DFT results

According to DFT-PBE, the (001) surface of Li2MnCoAs2 (space group P-4m2) (18.7 Å film) (remark: doubtful) has a density of states within about 0.2 eV of the Fermi energy of 0.581 states/eV per atom, a spin polarization near E_F of -15.07 % and a largest local magnetic moment (spin contribution) of 2.299 μ_B. According to DFT (LDA), the (100) surface of ordered W0.6Mo0.4 (space group C2/m, no. 12) (6.4 Å film) has a density of states within about 0.2 eV of the Fermi energy of 0.986 states/eV per atom. According to DFT (LDA), the (001) surface of Ru3Rh (space group Cmcm) (4.3 Å film) has a density of states within about 0.2 eV of the Fermi energy of 1.476 states/eV per atom. According to PBE+D3(BJ), Sn2AuSb2 (space group Aea2, no. 41) (remark: doubtful) has a density of states within about 0.2 eV of the Fermi energy of 0.490 states/eV per atom.